La2Ir4RhGe3 [C222], Ag substituting for Ir (site 1 of 3), 1 in 12; MACE-MPA-0 (machine-learned potential); substitutional energy 1.28 eV
TaWN2 [P3m1, No. 156]; HSE06; density of states within about 0.4 eV of the Fermi energy 0.448 states/eV per atom
UAgCu4 [F-43m, No. 216]; HSE06 (remark: not the ground state; doubtful: the cells may be in different spin or electronic states, so their differences needn't come from the stated change); density of states within about 0.4 eV of the Fermi energy 0.770 states/eV per atom; spin polarization near E_F 52.36 %
SrPdF6 [R-3, No. 148], neutral Pd vacancy (V_Pd), 32-atom cell, from the pure elements; MACE-MPA-0 (machine-learned potential); formation energy E_f 9.64 eV
Ba2CaMoO6 (010) surface [C2/m, No. 12], 11.7 Å film; HSE06; E_vac − E_CBM 2.47 eV
TiTa2NbC4 (110) surface [P4mm, No. 99], 11.0 Å film; HSE06; vacuum work function 3.52 eV
Sr3InAlSi2 (010) surface [Imm2, No. 44], 9.5 Å film; r2SCAN; surface energy γ 0.86 J/m2
Ti2As, thin film exposing the (001) face, about 14 Å thick, with V for the outermost Ti; LDA; vacuum work function 3.87 eV
CaTlTeI [R3m]; HISS; computed direct band gap 3.206 eV; hole conductivity effective mass (directional harmonic mean) 0.439 m₀
Mn2FePtNi4 [Cmmm, No. 65]; WC; net magnetization 1.63 μ_B/atom
BaAu2SiSe4 (001) surface [I222, No. 23], 12.4 Å film; PET-OMAD-S (machine-learned potential); surface energy γ 0.24 J/m2
InClBr2 [P1, No. 1], two-dimensional structure, 1 layer; PET-MAD-S 1.6+D3(BJ) (machine-learned potential); energy of cleavage 0.20 J/m2
IrPd3Al4 [R3, No. 146]; r2SCAN; a 6.911 Å; c lattice constant 8.297 Å
ordered HfPdCuIn0.5Ga0.5 [P-4m2, No. 115], neutral Ga vacancy (V_Ga), 32-atom cell; PBEsol; density of states within about 0.4 eV of the Fermi energy 0.429 states/eV per atom
Sc4RuAg [P4/mmm, No. 123], neutral Sc vacancy (V_Sc) (next to 4 Ag and 9 Sc), 24-atom cell; optPBE-vdW; density of states within about 0.4 eV of the Fermi energy 1.057 states/eV per atom
SrMgPdAg (11-20) surface [R3m, No. 160], 4.6 Å film; PBEsol; computed energy gap 0.00 eV